compound & space group & functional & result \\
\hline
Fe₄GaTi₅ & P4/mmm & r2SCAN meta-GGA & CIELAB lightness 76; redness (a*) 1; CIELAB yellow-blue coordinate b* 2; chroma (C*ab) 2 \\
Zr2TiPdN & P4/mmm & r2SCAN meta-GGA & site-averaged Ti spin moment (incl. induced contributions) 0.82 μ_B \\
ZrCoNiSi2 & I-4m2 & r2SCAN meta-GGA & V/N 13.6 Å³ per atom \\
Ba₂PtSn₄Zn₃ & P4̄m2 & r2SCAN meta-GGA & V/N 25.3 Å³ per atom \\
BaCuSn₂Zn & I4̄m2 & r2SCAN meta-GGA & 450 nm reflectance 54 %; 550 nm reflectance 55 %; 633 nm reflectance 47 %; 650 nm reflectance 47 % \\
Mn₂Na₁₀O₉ & P1̄ & r²SCAN+U & absolute difference between majority- and minority-spin VBM energies 0.47 eV; fully spin-polarised energy range at the bottom of the conduction band 0.95 eV \\
Au₆MgPd & Fmmm & r2SCAN meta-GGA & CIELAB lightness 79; redness (a*) 5; CIELAB yellow-blue coordinate b* 7; chroma (C*ab) 9 \\
Sn₂(SO₄)F₂·H₂O & P2₁/c & r²SCAN+rVV10 shifted to the HSE06 gap & real part of the refractive index at 589 nm with the electric field 43° off the a axis 1.84; nb(589 nm) 1.85; RI at 589 nm (42° from the c axis) 1.88 \\